Calculated properties

Compound & Space group & Case & Functional & Result \\
\hline
In3GaAl2Sb6 & Cm & +2.4% uniaxial strain along [100], other dimensions held & SevenNet-l3i5+D3(BJ) (machine-learned potential) & elastic strain energy 3.634 meV/atom; uniaxial stress (tension positive) 1.493 GPa \\
Ge1 Mg1 N4 Sn2 & C2 & under +4.5% shear between [001] and [010] & r2SCAN+rVV10 & elastic strain energy 3.692 meV/atom; τ 1.816 GPa \\
Ag1 Cl4 Sb1 & C2/m & biaxially strained by +1% in the (100) plane & PBE+D3(BJ) & elastic strain energy 0.498 meV/atom; ⟨σ∥⟩ (tension positive) 0.373 GPa \\
ordered Zn0.5Hg0.5S0.5Te0.5 & Pmm2 & under +1.5% shear between [100] and [001] & PBEsol & elastic strain energy 0.496 meV/atom; τ 0.404 GPa \\